Simulation summary

Within r²SCAN, tetragonal Al<sub>2</sub>NiVMn<sub>2</sub>Ti<sub>2</sub> [P-4m2, no. 115] is found to have a length of lattice vector a of 4.289 Å, a cell length c of 6.126 Å, a density of 5.441 g/cm3, a mean nearest-neighbour distance of 2.613 Å and an avg. distance from V to its 14 NNs of 2.824 Å.

Within HSE06, rhombohedral InSr<sub>2</sub>KBr<sub>6</sub> [R3, no. 146] is found to have a length of lattice vector a of 8.118 Å and a cell length c of 20.80 Å.

Pt3In [C2/m] was studied in r²SCAN, where its length of lattice vector a equals 5.782 Å, its unit-cell parameter b equals 5.782 Å and its cell length c equals 8.298 Å.

tetragonal Li<sub>6</sub>S<sub>2</sub>Se [I4/mmm, no. 139] was studied in PBEsol, where its length of lattice vector a equals 4.089 Å, its cell length c equals 17.39 Å, its density equals 2.110 g/cm3, its mean nearest-neighbour distance equals 2.493 Å and its shortest nearest-neighbor distance equals 2.485 Å.